Task: estimate the r2SCAN result for Ni solute at the Σ13(510)[001] symmetric tilt grain boundary of fcc Cu (substituting for Cu, 1.02 solute atoms per nm²) (remark: the solute's site lies off the boundary plane).
Answer: shortest Ni-Cu distance 2.43 Å, Bader charge of the Ni solute -0.07 e and expansion normal to the boundary, relative to the clean one -0.01 Å